tetragonal Au6 Cu1 Ni1 (I4/mmm, #139) was studied in r2SCAN, where its states at the Fermi level per eV per atom of its element (Ni 3d) equals 1.20, its states at the Fermi level per eV per atom of its element (Cu 3d) equals 0.091 and its states at the Fermi level per eV per atom of its element (Au 5d) equals 0.10.

monoclinic Au3 C3 Nb2 V4 (C2/c, #15) was studied in r2SCAN, where its states at the Fermi level equals 0.71 per eV per atom.

Within r2SCAN+rVV10, K3TaPo4 (I-43m) is found to have a nearest neighbours (Ta–Po) of 2.71 Å and a nearest neighbours (K–Po) of 3.52 Å.

monoclinic Bi1 Cr1 In2 S6 (P21/m, #11) was studied in r2SCAN+rVV10, where its mean Bader charge (Bi) equals 1.35 e, its mean Bader charge (In) equals 1.43 e, its mean Bader charge (Cr) equals 1.35 e and its mean Bader charge (S) equals -0.93 e.

orthorhombic Mg1 O3 Sn2 (Pnma, #62) was studied in HSE06, where its calculated band gap equals 1.62 eV.

Within r2SCAN, rhombohedral Cd1 Li4 O3 (R-3m, #166) is found to have a mean electron effective mass of 0.64 m_e.

Within r2SCAN, orthorhombic Au1 In1 La1 (Pnma, #62) is found to have a nearest neighbours (Au–In) of 2.80 Å and a nearest neighbours (La–Au) of 3.25 Å.

tetragonal Ag2 Be1 Ge1 S4 (I-4, #82) was studied in r2SCAN+SOC, where its r2SCAN gap with the coupling equals 1.95 eV.